Simulation summary

[r2SCAN] TaV2Si6 (C222), at 2.5 GPa: volume = 13 Å³/atom
[MACE-MPA-0 (machine-learned potential)] TiAgGa (P63/mmc): elastic constant C44 = 30.02 GPa, Poisson's ratio (Hill average) = 0.340, longitudinal speed of sound in a polycrystal = 4.374 km/s, transverse speed of sound in a polycrystal = 2.152 km/s, elastic Debye temperature = 282.9 K
[r2SCAN] Ti4O5 (I4/m), -2% (001) biaxial strain: mean in-plane stress, positive in tension = -11.19 GPa
[rev-vdW-DF2] TeSeO4 (C2): electron effective mass = 0.47 m_e